Calculated properties

DFT (LDA) run on (101)-oriented body-centered tetragonal carbon surface, 6.5 Å layer with hydrogen surface passivation finished: calculated smallest direct gap = 3.382 eV; vs lab value: bulk C (diamond, Fd-3m): smallest direct gap = 7.3 eV
AM05 run on AgCu (No. 129) finished: density of states within about 0.4 eV of the Fermi level = 0.287 states/eV per atom
DFT-HSE06 run on GeS, sheet finished: calculated band gap = 2.44 eV
r2SCAN+D3(BJ) run on HfZrS2Te2 (No. 6), As-on-S substitution (As_S) (site 2 of 4), dopant: As, 12.5% finished: density of states within about 0.4 eV of the Fermi level = 0.177 states/eV per atom
PBE+D3 run on GaAlO3 (No. 161), neutral Al on the Ga site (Al_Ga), pure-element reservoirs, 40-atom supercell (remark: doubtful: it includes the strain energy of another functional's geometry) finished: formation energy = -3.07 eV
PBE+D3(BJ) run on InGaSeTe (No. 156), two-dimensional structure, layer number N = 1 finished: cleavage energy = 0.25 J/m2
DFT-PBE run on HfTiN2 (P4/mmm) (remark: doubtful: it includes the strain energy of another functional's geometry) finished: energy of mixing from HfN and TiN in the Fm-3m structure = 30.80 meV/atom
DFT-PBEsol run on Nb (Im-3m), (111) surface, 12.3 Å film finished: calculated band gap = 0.00 eV; vs lab value: bulk Nb (Im-3m): band gap = 0 eV (a metal, no gap)
rSCAN run on Cu2TlTe2 (No. 139) finished: density of states within about 0.4 eV of the Fermi level = 0.337 states/eV per atom
PET-MAD-S 1.6+D3(BJ) (machine-learned potential) run on CsRb4Ca2As3 (No. 139) finished: formation energy = -0.74 eV/atom
DFT-PBE run on Cd2ZnS3 (No. 156), Mn-on-Zn substitution (Mn_Zn), 1 out of 4 finished: substitution energy = 0.45 eV
DFT-PBE run on (110)-oriented Pb2SSe surface (No. 123), 12.0 Å thick layer finished: electron affinity = 3.16 eV
DFT-r2SCAN run on Zr4CN3 (R-3m), Hf substituting for Zr (next to 6 N), 25% Hf finished: density of states within about 0.4 eV of the Fermi level = 0.286 states/eV per atom
HSE06@PBE run on Al2PAs (P3m1), (11-20) surface, 5.9 Å film finished: calculated smallest direct gap = 2.132 eV
MACE-MPA-0 (machine-learned potential) run on sulvanite-type copper tantalum sulfide (No. 215) finished: volume = 21.4 Å³/atom
DFT-PBEsol run on (100)-oriented FeBiI surface (No. 31), 7.5 Å thick layer finished: net magnetic moment = 0.55 μB/atom
DFT-PBEsol run on Co3NiB2 (No. 65), Pt-on-Co substitution (Pt_Co) (site 3 of 3), dopant: Pt, 16.7% finished: density of states within about 0.4 eV of the Fermi level = 0.975 states/eV per atom, spin polarisation near the Fermi level = -37.85 %, net spin moment of the cell = 4.266 μB, largest spin moment on one atom = 0.946 μB
DFT-PBE run on (001)-oriented rock salt cesium chloride surface (No. 225), 10.3 Å thick layer finished: calculated band gap = 4.68 eV; vs lab value: bulk CsCl (Pm-3m): band gap = 8.3 eV
PET-MAD-S 1.6 (machine-learned potential) run on (11-20)-oriented TiNbAlC surface (No. 186), 4.6 Å thick layer finished: surface energy = 2.73 J/m2
DFT-PBE run on ZrTiO4 (Pnc2) finished: static dielectric constant = 40.9; vs lab value: ZrTiO4 (Pbcn): static permittivity = 42
DFT-PBE run on CdHgZn2S4 (P3m1), (11-20) surface, 6.0 Å film finished: mean distance to the nearest neighbour = 2.373 Å, distance between the film's outermost nuclei = 4.565 Å, shortest distance between two atoms = 2.265 Å
DFT-PBE run on Hf2CN (No. 123) finished: density of states within about 0.4 eV of the Fermi level = 0.224 states/eV per atom, energy of mixing from HfN and HfC in the Fm-3m structure = -66.19 meV/atom
MACE-MPA-0 (machine-learned potential) run on hcp osmium, neutral C interstitial (C_i), pure-element reservoirs, 36-atom supercell finished: formation energy = 2.92 eV
SevenNet-0 (machine-learned potential) run on Rb2HfI5Cl (No. 107) finished: highest zone-centre vibration of the computed cell = 290.9 cm⁻¹